First-principles data

| Crystal | System | Functional | Remark | Core-level Pd 3d5/2 binding energy (from the Fermi level, calibrated to one measured line) [eV] | Core-level Pd 3d5/2 binding-energy shift (relative to the substrate's own line) [eV] |
|---|---|---|---|---|---|
| uncovered (111) face of palladium | surface Pd atom (bonded to 9 Pd, and to Al of the adsorbate; level with the adsorbate-free surface's top heavy atom; one of 2 alike) beside the adsorbed product of the step AlMe3 → AlMe2* + Me*, adsorbed at a surface density of 0.95 × 10¹⁴ per cm² | PBEsol ΔSCF on r²SCAN+rVV10 geometries | its lab check passed, but had no case like this; the product may have lower forms | 335.34 | 0.26 |